Calculated properties

When a Ru atom (in C10H9Ru; bonded to 8 C, and to 2 Al and 2 Ru of the surface) of reacted RuCp2 (split into C10H9Ru (on Al and Ru) and H (on Ru)) on bare RuAl (110) substrate (coverage 1.00 × 10¹⁴ cm⁻²) is calculated with RPBE ΔSCF on r²SCAN+rVV10 geometries (remark: not checked against measurements; other products may be lower; less sure for a transition metal in a compound), the core-level Ru 3d5/2 binding-energy shift (relative to Ru bonded to 10 C in gaseous RuCp2, after adding the adsorbate-free surface's work function) is -1.03 eV.